DFT results

orthorhombic GaNbF8 (Cmmm) by HSE06+D3 (remark: doubtful: two programs disagree under rev-vdW-DF2) => calculated band gap 5.57 eV
monoclinic ordered AgAlS0.5Te1.5 (Pc), P1 ordering, 42% unlike pairs by DFT-HSE06 => calculated band gap 1.82 eV
tetragonal BaLaTi2C5 (P4/mmm) by DFT-r2SCAN => calculated band gap 0.00 eV
triclinic C6H4F8N2O6 (P-1) by HISS => calculated band gap 7.32 eV